The band of the wag of AsH2 bonded to Si (one mode per cell) at the reacting site after the step AsH3(g) → AsH2* + H* (at the two atoms of one dimer (bare Si and bare Ge)) on pristine Si(001)(2×1) (in-plane cell area of 2.4 nm²) was studied in PBEsol (remark: not checked against measurements; the product may have lower forms; rough, from few k-points), where its infrared intensity (per cell, summed over both in-plane directions) equals 71 km/mol.

An O atom (bonded to 1 In and 3 Zn; 3.76 Å from the defect) at interstitial H (charge -1; as a hydroxyl; nearest metals Ga at 2.4 Å, In at 2.5 Å, Zn at 2.6 Å, In at 2.6 Å and Ga at 3.5 Å) in a-InGaZnO₄ obtained at a quenching rate of 3 K ps⁻¹ was studied in r2SCAN (remark: such values missed their lab check; a learned potential made the glass; metals trap two of the electrons, and in HSE06 such forms are almost never as stable as charge +1; includes a lasting rearrangement of the glass; the sign means little, as η is near 1), where its quadrupole coupling C_Q of ¹⁷O equals 1.25 MHz and its field-gradient asymmetry η equals 0.99.

Within r²SCAN+rVV10, amorphous SiO₂ bearing 4.1 OH per nm², with adsorbed CF (coverage 0.69 per nm², reacted: split into CO (with O from the surface, on Si) and F (on Si), 1 C-F bond opened) (remark: this method missed its lab check; one small patch, and a learned potential made the glass; the surface is metastable, as it has a lower form; other products may be lower) is found to have a reactive adsorption energy from the gas (negative if exothermic) of -2.46 eV.

the gas-phase dissociative electron attachment e⁻ + GaH2(NEtMe) → GaH2 + NEtMe⁻ was studied in r²SCAN-D4//ωB97X-D3(BJ) (remark: not checked against measurements), where its thermochemical threshold energy at 0 K equals 2.68 eV.